DFT results

Zn2Cd3S4Se (R3m, #160) / MACE-MPA-0 (machine-learned potential) / formation energy -0.67 eV atom⁻¹
Zr2HfSSe5 (Cm, #8) / GW (G₀W₀@HSE06) / computed electronic band gap 1.46 eV
Rb2Ca2SbBi (P4mm), +1.5% uniaxial strain along [100] / r2SCAN+D4 (remark: without LO-TO splitting) / ω_max(Γ) 195 cm^-1
YIn2Sc3N6 (P-3m1, #164) / PET-OMAD-S (machine-learned potential) (remark: without LO-TO splitting) / ω_max(Γ) 619 cm^-1